DFT results

Q: What does HSE06 give for Li4S3OH4 (space group #6)?
A: The calculated band gap is 4.3 eV.

Q: What does HISS give for the (0 1 0) surface plane of Ni3Sb2As2 (space group #14) (15.9 Å slab)?
A: The work function is 5.0 eV.

Task: estimate the PBEsol result for the (11-20) surface of Ni2Ag2In5Bi (space group P3m1) (9.0 Å film).
Answer: surface energy 0.6 J/m²

Q: What does PBEsol give for a slab cut parallel to the (100) plane of NiPtFe (thickness: approx. 8 Å, indexing: ordered cell)?
A: The density of states within about 0.2 eV of the Fermi level is 0.989 states/eV per atom, the spin polarisation near the Fermi level is -63.28 % and the largest spin moment on one atom is 3.031 μB.

Task: estimate the r2SCAN+D3(BJ) result for Al2Pd4YCa (space group #187).
Answer: volume 19 Å³ per atom

Q: What does r2SCAN give for a neutral indium-site vacancy (site 6 of 6) in Al2In6N5P3 (space group #8) (32-site supercell)?
A: The largest shift of a host atom is 0.362 Å.

Q: What does r2SCAN+D3(BJ)-ATM give for a neutral silicon-site vacancy (site 3 of 4) in Sn3Si4C3 (space group #1) (30-atom supercell, referenced to the pure elements) (remark: doubtful: a label or description may not fit the structure that was computed)?
A: The formation energy is 0.1 eV.

Q: What does r2SCAN give for the (1 0 0) surface plane of InPtRh2 (space group #139) (6.0 Å slab)?
A: The density of states within about 0.2 eV of the Fermi level is 1.171 states/eV per atom.

Q: What does r2SCAN give for the (11-20) surface plane of ordered Li3As0.5Sb0.5 (space group #187) (11.2 Å slab)?
A: The ionization potential is 4.3 eV.

Q: What does r2SCAN give for Co2CuAgAl4 (space group C222)?
A: The formation energy is -0.3 eV per atom.

Q: What does PBEsol give for a neutral Te-on-Be antisite in Mg2BeCd3Te6 (space group P3m1) (48-atom cell, from the pure elements)?
A: The formation energy is 1.2 eV.

Q: What does GFN1-xTB (tight binding) give for Mo3TaS7Se (space group #156) (remark: doubtful: it relaxed to a cell whose proportions differ from the given one's by over 8%)?
A: The density of states within about 0.4 eV of the Fermi level is 0.215 states/eV per atom.

Q: What does r2SCAN give for Sc7TaPt2Pd4Zn2 (space group Cm) (close pair)?
A: The shortest distance between the two Ta atoms is 2.717 Å.

Task: estimate the PBEsol+DMFT result for the (110) surface of CrMn2C (space group Cmcm) (5.1 Å film).
Answer: largest lasting moment of a d shell in the paramagnet 3.498 μB and largest instantaneous moment of a d shell 3.670 μB

Task: estimate the LDA result for the (11-20) surface plane of Pd2PtTe6 (space group #148) (10.5 Å slab) (remark: doubtful: it includes the strain energy of another functional's geometry).
Answer: surface energy 0.9 J/m²

Task: estimate the r2SCAN+SOC result for the (010) surface of RuB (space group Immm) (7.4 Å film).
Answer: surface energy 3.2 J/m²

Q: What does SG4 give for the (0 1 0) surface plane of Ag2AsSe3 (space group #44) (18.0 Å slab)?
A: The density of states within about 0.2 eV of the Fermi level is 0.435 states/eV per atom.

Q: What does PBEsol give for an iridium atom occupying a niobium lattice site (6-fold site) in Nb3Si2 (space group #127) (1-in-18 replacement)?
A: The density of states within about 0.4 eV of the Fermi level is 0.565 states/eV per atom.

Q: What does PBEsol give for In7HgP4As4 (space group P1) (far pair) (remark: doubtful: the cell, or its vacuum, may be too small for this result)?
A: The interaction energy of the pair (negative for attraction) is 0.088 eV.

Q: What does HSE06 give for Al3Ga4N7 (space group #160)?
A: The calculated widest gap near the Fermi level is 3.596 eV and the calculated gap between filled and empty levels is 3.596 eV.

Q: What does v2-sregTM give for a slab cut parallel to the (111) plane of Zn2Pd6B (roughly 9 angstroms thick, using the ordered phase's crystallographic axes, outermost palladium atoms replaced by rhodium)?
A: The work function is 4.9 eV.

Q: What does HISS give for the (001) surface of Sc3GeTe2 (space group Fddd) (6.0 Å film)?
A: The work function is 3.7 eV.

Task: estimate the HSE06 result for Zr substituting for Hf in Mg2HfIn (space group P4/mmm) (1 in 8).
Answer: substitution energy -0.5 eV

Q: What does r2SCAN give for a gallium atom occupying a zinc lattice site in stannite CZGeSe (1-in-4 replacement)?
A: The substitution energy is 0.7 eV.

Q: What does SG4 give for the (0 1 0) surface plane of ordered Zr0.4Ti0.6N (space group #71) (6.6 Å slab)?
A: The work function is 2.5 eV.

Task: estimate the BEEF-vdW result for the (11-20) surface plane of Ni2La2GeSi (space group #187) (4.1 Å slab).
Answer: work function 3.8 eV

Task: estimate the r2SCAN-L result for a palladium atom occupying an aluminum lattice site in B8 aluminum monophosphide (1-in-24 replacement) (remark: doubtful: it includes the strain energy of another functional's geometry).
Answer: substitution energy 0.7 eV

Q: What does PBEsol give for Hg substituting for Al in Cd4Al6O12Te (space group I-43m) (1 in 12)?
A: The net spin moment of the cell is 1 μB and the largest spin moment on one atom is 0.211 μB.

Task: estimate the PBEsol result for a substitutional platinum impurity in alpha-elemental tin (1-in-32 replacement) (remark: doubtful).
Answer: substitution energy 0.5 eV

Task: estimate the PBEsol result for neutral scandium on the hafnium site in HfSc2Mg (space group #166) (36-atom supercell, referenced to the pure elements) (remark: doubtful: it relaxed to a cell whose proportions differ from the given one's by over 8%).
Answer: formation energy 0.0 eV

Task: estimate the r2SCAN result for ZnPd2Si2 (space group #12).
Answer: volume 16 Å³ per atom

Q: What does PBEsol give for neutral carbon at an interstitial site in CuTi4Se8 (space group #119) (26-atom supercell, referenced to the pure elements)?
A: The formation energy is 2.5 eV.